DFT results

Pd substituting for Hf in monoclinic hafnium oxide [P2<sub>1</sub>/c, no. 14] (M<sub>tot</sub> = 0 μ_B at q = -2, M<sub>tot</sub> = 1 μ_B at q = -3) was studied in r2SCAN + one-dimensional multiphonon theory with HSE06 coupling (remark: other routes probably dominate; such values missed their lab check badly, and real capture can be far faster), where its direct nonradiative multiphonon electron capture cross section at T = 300 K, initial charge state -2 equals 7.6e-22 cm².